DFT results

formula, symmetry, case, method, remark, result
ThAgAsO, P4/nmm, -, r²SCAN, -, V/N 18.3 Å^3/atom
Ti3Mn8Ga, P3m1, "Hf substituting for Ti (next to 12 Mn and 4 Ti), 1 in 9", GGA-PBEsol, -, density of states within about 0.4 eV of the Fermi energy 1.125 states/eV per atom
GaNiLa2Si2, Imm2, -, GGA-PBEsol, -, density of states within about 0.2 eV of the Fermi energy 0.699 states/eV per atom; polycrystalline shear modulus in the Voigt-Reuss-Hill approximation 45.33 GPa; Young's modulus E in the Hill approximation 116.9 GPa; νH 0.289; isotropic aggregate VP 4.985 km/s; polycrystalline shear wave velocity 2.715 km/s
GaMo2C MAX phase, P6_3/mmc, "Sn at the Mo position, 1 in every 16 substituted", GGA-PBEsol, -, substitution energy E_sub 3.32 eV
Sn3Mg6Ba2, P31m, "Cd at the Mg position (7-fold site), 1 in every 18 substituted", r²SCAN, -, density of states within about 0.4 eV of the Fermi energy 0.329 states/eV per atom
Pd5Ni7, C2/m, -, MEAM (force field), -, V/N 12.8 Å^3/atom
Cu2ZnSnS4, I-42m, "Ru substituting for Zn, 1 in 5", HSE06, "doubtful: a missing or small moment may come from starting with too little spin, or none", computed largest Eg near the Fermi energy 0.837 eV; computed E_gap (HOMO-LUMO) 0.000 eV
ReW3S4Se4, Pmm2, "neutral vacancy on the S sublattice (next to 1 Re and 2 W), 24-atom cell, chemical potentials of the pure elements", rVV10, -, formation energy E_f 2.47 eV
Pd2LaGeSb, Cmme, "Sn at the Ge position, 1 in every 6 substituted", GGA-PBEsol, -, density of states within about 0.4 eV of the Fermi energy 0.432 states/eV per atom
Zr2Si, P-62m, -, GGA-PBEsol, -, elastic constant C33 189.5 GPa; elastic constant C44 83.43 GPa; νH 0.272; isotropic aggregate VP 6.147 km/s; polycrystalline shear wave velocity 3.439 km/s; Debye temperature (elastic) 425.1 K
AlMg2SbO6, R3, -, HSE06, -, computed electronic band gap 5.22 eV
LiAgHgBr4, I-4, -, PET-OMat-S (machine-learned potential), -, polycrystalline shear modulus in the Voigt-Reuss-Hill approximation 4.26 GPa; Young's modulus E in the Hill approximation 11.12 GPa; elastic constant C11 13.32 GPa; elastic constant C12 8.53 GPa; elastic constant C13 7.86 GPa; elastic constant C33 11.29 GPa
Ta2Mo2C3, P-1, "neutral Ta-on-Mo antisite, 28-atom cell", r²SCAN, -, mean radial shift ⟨Δr⟩ of the defect's first neighbours (negative if inward) -0.004 angstrom; maximum atomic displacement in the host lattice 0.036 angstrom
CaSO, Imm2, -, AFQMC, -, E_coh per atom 4.411 eV per atom
IrBa, P6_3/mmc, "neutral vacancy on the Ba sublattice, 32-site supercell, μ_Ba at the Ba-rich limit", PET-OMat-S (machine-learned potential), -, formation energy E_f 2.65 eV
BaYCu2Ge2, P-3m1, "neutral Ba vacancy, 24-atom cell", r²SCAN, -, mean radial shift ⟨Δr⟩ of the defect's first neighbours (negative if inward) 0.023 angstrom; maximum atomic displacement in the host lattice 0.073 angstrom
Hg2Ba, Imma, "neutral vacancy on the Hg sublattice, 24-site supercell, μ_Ba at the Ba-rich limit", r²SCAN+SOC, doubtful: it includes the strain energy of another functional's geometry, formation energy E_f 0.15 eV
MoSSe, R3m, "nanosheet, 2-layer stack", optB88-vdW, -, CBM effective mass 0.53 m_0
IrYO4, P2_1/c, -, SevenNet-0 (machine-learned potential), -, V/N 12.4 Å^3/atom
Zr3HfC2N2, Pmm2, "Nb at the Zr position (site 3 of 3), 1 in every 12 substituted", r²SCAN, -, lattice parameter a 3.272 angstrom; length of lattice vector b 4.601 angstrom; c-axis length 6.557 angstrom; mean distance between the dopant and its 6 nearest neighbours 2.307 angstrom; change in average atomic volume -0.811 %
RuV3, Cmcm, "(001) surface, film 10.4 angstroms in thickness", WC, -, E_vac − EF 4.35 eV
TaLaSi3, -, "slab cut parallel to the (11-20) plane, ~9 Å thick, indexed on the ordered crystal's axes, outermost Si replaced by Sn", r²SCAN, -, E_vac − EF 4.19 eV
Sc6Sb3AsSe2, C2/m, "(010) surface, film 5.9 angstroms in thickness", HSE06, doubtful: it includes the strain energy of another functional's geometry, surface formation energy 1.00 J m⁻²
MgZnSe2, Pmn21, "(100) surface, 6.1 Å film", HSE06, -, CBM depth below vacuum 3.17 eV